Calculations on Hf2MoGe2 in P4/mbm with v2-sregTM yield a density of states within about 0.4 eV of the Fermi energy of 0.327 states/eV per atom.